Ag2SiTeS2 (space group Imm2); r²SCAN+rVV10; crystal density 5.02 g/cc; formation energy with respect to competing phases 109 meV/atom; atomization energy per atom 3.61 eV per atom
Ni5AsTe2 (space group I4/mmm); r²SCAN+rVV10; crystal density 8.03 g/cc; formation energy with respect to competing phases 11 meV/atom; atomization energy per atom 4.27 eV per atom; DOS(E_F) 0.64 per eV per atom
BaZn2Sb2 (space group Pnma); DFT (r2SCAN); crystal density 6.09 g/cc; formation energy with respect to competing phases -65 meV/atom; atomization energy per atom 2.69 eV per atom
corundum-type Mg4Nb2O9; DFT (r2SCAN); crystal density 4.39 g/cc; formation energy with respect to competing phases -16 meV/atom; atomization energy per atom 6.02 eV per atom
Fe3 Ni1 P2 (space group Amm2); DFT (r2SCAN); crystal density 7.25 g/cc; formation energy with respect to competing phases 23 meV/atom; atomization energy per atom 4.59 eV per atom; DOS(E_F) 0.54 per eV per atom
Fe1 O3 Sr2 (space group Immm); DFT (r2SCAN); crystal density 5.18 g/cc; formation energy with respect to competing phases 36 meV/atom; atomization energy per atom 5.29 eV per atom
Zr8Si7O28(SeO4) (space group I-4), no spin; PBE0; crystal density 5.27 g/cc
Ba2Nb2TeO10 (space group Pbca); r²SCAN+rVV10; crystal density 5.58 g/cc; formation energy with respect to competing phases -35 meV/atom; atomization energy per atom 6.00 eV per atom
Ta2AlC MAX phase (space group P63/mmc); DFT (r2SCAN); crystal density 11.67 g/cc; formation energy with respect to competing phases 5 meV/atom; atomization energy per atom 7.37 eV per atom; DOS(E_F) 0.31 per eV per atom [expt.: density = 11.46 g/cm³]
Ga1 Nb1 Si1 (space group Cmcm); DFT (r2SCAN); crystal density 6.85 g/cc; formation energy with respect to competing phases -4 meV/atom; atomization energy per atom 5.13 eV per atom; DOS(E_F) 0.22 per eV per atom
Ca1 Ni2 Zn3 (space group P6/mmm); r²SCAN+rVV10; crystal density 6.45 g/cc; formation energy with respect to competing phases -32 meV/atom; atomization energy per atom 3.15 eV per atom; DOS(E_F) 0.50 per eV per atom
Ag7 S3 Se1 (space group Cm); DFT (r2SCAN); crystal density 6.79 g/cc; formation energy with respect to competing phases 41 meV/atom; atomization energy per atom 2.94 eV per atom; DOS(E_F) 0.35 per eV per atom
Ag40 Au15 Ni1 (space group P1); DFT (r2SCAN); crystal density 12.59 g/cc; formation energy with respect to competing phases 27 meV/atom; atomization energy per atom 3.08 eV per atom; DOS(E_F) 0.27 per eV per atom
BaSiF6 (barium hexafluorosilicate) (space group F-43m); DFT (r2SCAN); crystal density 3.67 g/cc; formation energy with respect to competing phases 48 meV/atom; atomization energy per atom 5.29 eV per atom [expt.: BaSiF6 (R-3m): density = 4.279 g/cm³ (listed as specific gravity)]
alpha-molybdenum disilicide; DFT (r2SCAN); crystal density 6.30 g/cc; formation energy with respect to competing phases -147 meV/atom; atomization energy per atom 5.45 eV per atom; DOS(E_F) 0.07 per eV per atom [expt.: density = 6.2 g/cm³ (ceramic, true density)]
Cu6 S8 Ta1 V1 (space group P-4m2); hybrid DFT (HSE06); crystal density 4.30 g/cc; formation energy with respect to competing phases 0 meV/atom